DFT results

Calculations on MgScGa (space group #194) with r²SCAN yield an enthalpy of formation of -0.49 eV per atom.

Calculations on AgP₂F₁₂ (space group #2) with vdW-DF-cx yield an enthalpy of formation of -2.23 eV per atom.

Calculations on ScRhAs (space group #189) with r²SCAN yield an enthalpy of formation of -1.23 eV per atom.

With GGA-PBEsol, we obtain for Ca₃PdIn₃Sn₂ (space group #189) an enthalpy of formation of -0.64 eV per atom.

With HSE, we obtain for TiNb₃Ni₄ (space group #107) an enthalpy of formation of -0.21 eV per atom.

Calculations on CaPt₂AlGe (space group #129) with HSE (remark: doubtful: it includes the strain energy of another functional's geometry) yield an enthalpy of formation of -1.01 eV per atom.

Calculations on MoRu₂Co (space group #187) with PET-OMat-S (machine-learned potential) yield an enthalpy of formation of 0.12 eV per atom.

Calculations on Ca₄MgCo₃S₈ (space group #42) with r²SCAN yield an enthalpy of formation of -1.41 eV per atom.

With HSE, we obtain for La₁₈Ir₃Co₂Ni (space group #2) (remark: doubtful: it includes the strain energy of another functional's geometry) an enthalpy of formation of -0.23 eV per atom.

With r2SCAN+SOC, we obtain for CaTl₃ (space group #221) (remark: doubtful: it includes the strain energy of another functional's geometry) an enthalpy of formation of -0.32 eV per atom.

Calculations on V₄WRu (space group #123) with HSE (remark: doubtful: it includes the strain energy of another functional's geometry) yield an enthalpy of formation of -0.30 eV per atom.

Calculations on WMoGe4 (space group P4/mmm) with DFT-LDA (remark: doubtful: it includes the strain energy of another functional's geometry) yield an enthalpy of formation of -0.14 eV per atom.

Calculations on Zr3NiLiCuAl3 (space group P-62c) with MACE-MPA-0 (machine-learned potential) yield an enthalpy of formation of -0.40 eV per atom.

With PET-OMat-S (machine-learned potential), we obtain for Ru5Co2 (space group R-3m) an enthalpy of formation of 0.16 eV per atom.

Calculations on Co₃Pt₃Ni₂ (space group #71) with GGA-PBEsol yield an enthalpy of formation of -0.05 eV per atom.

Calculations on Zr₂TiSi₂ (space group #127) with DFT-LDA (remark: doubtful: it includes the strain energy of another functional's geometry) yield an enthalpy of formation of -0.90 eV per atom.